DFT results

| crystal | case | theory | avg. NN distance rNN [Å] | out-of-plane distance between the outermost atoms [Å] | nearest-neighbour distance from a substitution site to the rest of the slab [Å] |
|---|---|---|---|---|---|
| EuO | (110)-oriented film, about 9 Å thick, with Y for the outermost Eu | GGA-PBEsol | 2.347 | 6.863 | 2.317 |